DFT results

According to harmonic transition-state theory on rev-vdW-DF2, the reaction Ti(CH3CH(CH3)OH)(CH3CH(CH3)O)N* → Ti(CH3CH(CH3)O)N* + CH3CH(CH3)OH* on N/Ti-terminated TiN(100) (remark: this method missed its lab check on barriers; a lower minimum than the products' lies just after the saddle) has a log10 kb (s⁻¹ per site, unit coverages) at 300 °C of 12.8.
According to RPBE + Boltzmann transport, cubic Laves phase LaAl₂ (remark: the same calculation in r2SCAN missed its lab check; the mean free path is too short for Boltzmann transport to be reliable) has a ρph(295 K) of 56.5 uOhm cm, a ρph(373 K) of 71.4 uOhm cm and a ρph(673 K) of 121 uOhm cm.